DFT results

Q: What does LAK give for a free-standing 2D crystal of lithium bromide (remark: doubtful)?
A: The lowest optical phonon at the zone centre (negative if imaginary) is 101.0 cm⁻¹.

Q: What does PET-MAD-S 1.6 (machine-learned potential) give for NbRu2Ag (Fm-3m) (remark: without LO-TO splitting)?
A: The highest zone-center phonon is 212 cm⁻¹.

Task: estimate the DFT-PBEsol result for Ta3Re7 (P3m1) (at 6 GPa).
Answer: change in volume -1.817 %

Q: What does DFT-PBE give for La4Mn5As8 (No. 38)?
A: The lattice constant a is 5.853 Å, the lattice constant b is 5.848 Å and the lattice constant c is 20.62 Å.

Task: estimate the DFT-PBE result for Mg2PCl (No. 160) (-1.2% isotropic strain within the (0001) plane).
Answer: volume 25.7 Å³ per atom

Task: estimate the DFT (r2SCAN) result for Si4GeC3 (P-43m).
Answer: formation energy 0.16 eV per atom

Task: estimate the GW (G₀W₀@PBE) result for ordered MgS0.5Se0.5 (No. 156) (pressurized to 1 GPa).
Answer: theoretical smallest direct gap 4.270 eV

Task: estimate the DFT-PBEsol result for BaMg2F6 (P-3m1).
Answer: density 4.176 g/cm³, mean distance to the nearest neighbour 2.123 Å, lattice constant a 3.925 Å, lattice constant c 17.88 Å and mean distance from the Mg site to its 8 nearest neighbours 2.241 Å

Q: What does GFN1-xTB (tight binding) give for Pb3CdTe4 (No. 74) (-1.6% isotropic strain within the (100) plane)?
A: The energy relative to the unstrained cell is 11.14 meV/atom and the mean in-plane stress, positive in tension is -4.017 GPa.

Task: estimate the DFT-PBE result for a free-standing 2D crystal of titanium disulfide.
Answer: lattice constant a 3.412 Å, mean distance to the nearest neighbour 2.429 Å and height between the outermost atoms 2.841 Å

Task: estimate the HSE06@PBE result for KSnP (No. 186).
Answer: theoretical smallest direct gap 1.389 eV

Q: What does Stillinger-Weber (force field) give for Hg2Zn2SeSTe2 (No. 156) (under uniaxial strain of -3% in the [0001] direction)?
A: The volume is 27.1 Å³ per atom.

Q: What does MACE-MPA-0 (machine-learned potential) give for TiVO4 (No. 8)?
A: The volume is 12.2 Å³ per atom.

Task: estimate the LDA+SOC result for ordered Sn0.25Si0.25Ge0.5 (No. 160) (remark: doubtful: it includes the strain energy of another functional's geometry).
Answer: formation energy 0.08 eV per atom

Q: What does DFT-PBE give for ordered GeSe0.5S0.5 (No. 123)?
A: The bulk modulus is 61 GPa.

Task: estimate the optB88-vdW result for SnSiC2 (R3m).
Answer: formation energy 0.40 eV per atom